First-principles data

zinc blende GaN co-doped with 12.5% Be and 12.5% Ti on the cation sites (zero pressure, one Ga$_{36}$Be$_6$Ti$_6$N$_{48}$ SQS) was studied in LDA (remark: not checked against measurements), where its relative energy (wurtzite phase = 0) equals -5.5 meV per formula unit. AlN with dual cation substitution by Sr (8.33%) and Si (8.33%) in the layered-hexagonal (h-BN-type) phase, layers held planar (zero pressure, one Al$_{40}$Sr$_4$Si$_4$N$_{48}$ SQS) was studied in r2SCAN (remark: not checked against measurements), where its relative energy (wurtzite phase = 0) equals 328.5 meV per formula unit. Within LDA, cubic (B1) Zn$_{0.67}$Mg$_{0.33}$O with 8.33% Li on the cation sublattice and 4.17% compensating vacancies on the O sublattice (zero pressure, one Zn$_{28}$Mg$_{16}$Li$_4$O$_{46}$ SQS) (remark: the same calculation in r2SCAN+rVV10 missed its lab check) is found to have a relative energy (wurtzite phase = 0) of -11.2 meV per formula unit. Within r2SCAN, zincblende Al$_{0.75}$Sc$_{0.25}$N with 2.08% of the cations replaced by Be and 2.08% of the anions by O (zero pressure, one Al$_{35}$Sc$_{12}$BeN$_{47}$O SQS) (remark: not checked against measurements) is found to have a relative energy (wurtzite phase = 0) of 99.8 meV per formula unit. Within r2SCAN, rock-salt AlN co-doped with 12.5 at.% Li and 12.5 at.% P (cation basis) (zero pressure, one Al$_{36}$Li$_6$P$_6$N$_{48}$ SQS) (remark: the same calculation in r2SCAN+rVV10 missed its lab check) is found to have a relative energy (wurtzite phase = 0) of 245.2 meV per formula unit. layered hexagonal (held flat) Al0.75Sc0.25N with C on 4.17% of the anion sites and O on 4.17% of the anion sites (zero pressure, one Al$_{36}$Sc$_{12}$C$_2$N$_{44}$O$_2$ SQS) was studied in r2SCAN (remark: not checked against measurements), where its relative energy (wurtzite phase = 0) equals 122.3 meV per formula unit. zinc blende AlN co-doped with 8.33% In and 8.33% Lu on the cation sites (zero pressure, one Al$_{40}$In$_4$Lu$_4$N$_{48}$ SQS) was studied in LDA (remark: not checked against measurements), where its relative energy (wurtzite phase = 0) equals 46.8 meV per formula unit. Within PBEsol, hexagonal ZnO (layered, basal planes fixed flat) with 8.33% Na cation-site occupancy and a compensating O-site vacancy fraction of 4.17% (zero pressure, one Zn$_{44}$Na$_4$O$_{46}$ SQS) (remark: not checked against measurements) is found to have a relative energy (wurtzite phase = 0) of 95.7 meV per formula unit. rock salt Al0.75Sc0.25N with Si on 2.08% of the cation sites and C on 2.08% of the anion sites (stress-free, one quasi-random Al35Sc12SiCN47 cell) was studied in r2SCAN+rVV10 (remark: this method missed its lab check), where its relative energy (wurtzite phase = 0) equals 183.3 meV per formula unit. layered hexagonal (held flat) AlN with C on 2.08% of the anion sites and O on 2.08% of the anion sites (fully relaxed Al$_{48}$CN$_{46}$O supercell) was studied in HSE06 on r2SCAN+rVV10 geometries (remark: not checked against measurements), where its relative energy (wurtzite phase = 0) equals 208.0 meV per formula unit. rock-salt Al$_{0.67}$Sc$_{0.33}$N co-doped with 4.17 at.% Ca and 4.17 at.% Hf (cation basis) (zero pressure, one Al$_{28}$Sc$_{16}$Hf$_2$Ca$_2$N$_{48}$ SQS) was studied in PBEsol (remark: the same calculation in r2SCAN+rVV10 missed its lab check), where its relative energy (wurtzite phase = 0) equals 19.1 meV per formula unit. zinc blende Al$_{0.67}$Sc$_{0.33}$N co-doped with 4.17% Mg and 4.17% Hf on the cation sites (zero pressure, one Al$_{28}$Sc$_{16}$Hf$_2$Mg$_2$N$_{48}$ SQS) was studied in r2SCAN+rVV10 (remark: not checked against measurements), where its relative energy (wurtzite phase = 0) equals 121.6 meV per formula unit. Within PBEsol, zinc blende ZnO with Li on 4.17% of the cation sites and compensating vacancies on 2.08% of the O sites (stress-free, one quasi-random Zn46Li2O47 cell) (remark: not checked against measurements) is found to have a relative energy (wurtzite phase = 0) of 14.1 meV per formula unit. rock-salt AlN co-doped with 8.33 at.% In and 8.33 at.% Y (cation basis) (zero pressure, one Al$_{40}$In$_4$Y$_4$N$_{48}$ SQS) was studied in HSE06 on r2SCAN+rVV10 geometries (remark: the same calculation in r2SCAN+rVV10 missed its lab check), where its relative energy (wurtzite phase = 0) equals 405.0 meV per formula unit. Within r2SCAN+rVV10, rock salt ZnO with Al on 4.17% of the cation sites and compensating vacancies on 2.08% of the cation sites (stress-free, one quasi-random Zn45Al2O48 cell) (remark: this method missed its lab check) is found to have a relative energy (wurtzite phase = 0) of 124.8 meV per formula unit. zinc blende AlN co-doped with 2.08% Li and 4.17% Si on the cation sites (zero pressure, one Al$_{45}$Si$_2$LiN$_{48}$ SQS) was studied in HSE06 on r2SCAN+rVV10 geometries (remark: not checked against measurements), where its relative energy (wurtzite phase = 0) equals 60.3 meV per formula unit. Within PBEsol, Sb-substituted AlN in the layered hexagonal phase, kept flat, with Sb at 4.17% cation-site occupancy (zero pressure, one Al$_{46}$Sb$_2$N$_{48}$ SQS) (remark: not checked against measurements) is found to have a relative energy (wurtzite phase = 0) of 231.4 meV per formula unit. GaN with dual cation substitution by Be (25%) and Hf (25%) in the layered-hexagonal (h-BN-type) phase, layers held planar (zero pressure, one Ga$_{24}$Be$_{12}$Hf$_{12}$N$_{48}$ SQS) was studied in r2SCAN (remark: not checked against measurements), where its relative energy (wurtzite phase = 0) equals 223.9 meV per formula unit. Al$_{0.67}$Sc$_{0.33}$N with dual cation substitution by Mg (8.33%) and Si (8.33%) in the layered-hexagonal (h-BN-type) phase, layers held planar (zero pressure, one Al$_{24}$Sc$_{16}$Si$_4$Mg$_4$N$_{48}$ SQS) was studied in r2SCAN (remark: not checked against measurements), where its relative energy (wurtzite phase = 0) equals 97.5 meV per formula unit. Within r2SCAN, vacancy-compensated Mg-doped zinc-blende AlN (18.8% of cation sites substituted, 6.25% of N sites vacant) (zero pressure, one Al$_{39}$Mg$_9$N$_{45}$ SQS) (remark: not checked against measurements) is found to have a relative energy (wurtzite phase = 0) of 105.8 meV per formula unit. Within r2SCAN+rVV10, zinc blende AlN co-doped with 16.7% In and 16.7% Gd on the cation sites (zero pressure, one Al$_{32}$In$_8$Gd$_8$N$_{48}$ SQS) (remark: not checked against measurements) is found to have a relative energy (wurtzite phase = 0) of 42.3 meV per formula unit. Within r2SCAN, rs-AlN doped with 4.17 cation% Si and 4.17 anion% C (zero pressure, one Al$_{46}$Si$_2$C$_2$N$_{46}$ SQS) (remark: the same calculation in r2SCAN+rVV10 missed its lab check) is found to have a relative energy (wurtzite phase = 0) of 396.4 meV per formula unit. B1-phase Zn$_{0.67}$Mg$_{0.33}$O with Ge occupying 4.17% of the cation sites and 4.17% of the cation sites vacant for charge compensation (zero pressure, one Zn$_{28}$Mg$_{16}$Ge$_2$O$_{48}$ SQS) was studied in PBEsol (remark: the same calculation in r2SCAN+rVV10 missed its lab check), where its relative energy (wurtzite phase = 0) equals 8.3 meV per formula unit. layered hexagonal (held flat) ZnO with Sc on 12.5% of the cation sites and compensating vacancies on 6.25% of the cation sites (stress-free, one quasi-random Zn39Sc6O48 cell) was studied in PBEsol (remark: not checked against measurements), where its relative energy (wurtzite phase = 0) equals 50.7 meV per formula unit.